| Crystal | Symmetry | Case | Method | Remark | Result |
|---|---|---|---|---|---|
| Ag2SiS3 | Imm2 | - | hybrid DFT (HSE06) | - | calculated energy band gap 1.59 eV |
| Ba2CdO6W | I4/m, No. 87 | at 2 GPa | hybrid DFT (HSE06) | - | change in cell volume -1.463 % |
| GeCu$_2$O$_4$ | Fddd | (110) in-plane biaxial strain of +2% | DFT (PBEsol) | doubtful: it relaxed to a cell whose proportions differ from the given one's by over 8% | average volume per atom 11.2 A^3/atom |
| ordered Sc$_2$Se$_{1.75}$S$_{1.25}$ | C2 | - | DFT (r2SCAN) | - | longitudinal wave speed c$_L$ in a polycrystal 5.228 km/s; shear sound speed (polycrystalline) 3.123 km/s; Debye temperature Θ$_D$ from the average sound velocity 361.9 K |
| TiRu$_2$PtAl$_2$ | Cmmm | - | DFT (r2SCAN) | - | ρ 9.924 g/cm³; avg. NN distance r$_{NN}$ 2.592 Å; lattice constant a 4.283 Å; lattice constant b 12.52 Å; lattice parameter c 3.115 Å; mean distance between the platinum site and the 8 closest atoms 2.648 Å |
| Rh$_2$AgCu$_3$ | P4/mmm | - | DFT (PBEsol) | - | bulk modulus 186 GPa |
| Cs$_3$TaSe$_2$Po$_2$ | Fmm2 | - | DFT (r2SCAN) | - | lowest zone-centre optic mode frequency (negative when imaginary) 25.85 cm^-1 |
| Cr$_6$S | P$\bar{3}$1m | - | PET-MAD-S 1.6 (machine-learned potential) | - | Voigt–Reuss–Hill shear modulus 26.44 GPa; Young's modulus E in the Hill approximation 76.07 GPa; elastic stiffness c11 240.7 GPa; elastic stiffness c12 231.1 GPa; elastic stiffness c13 155.2 GPa; elastic stiffness c33 292.8 GPa |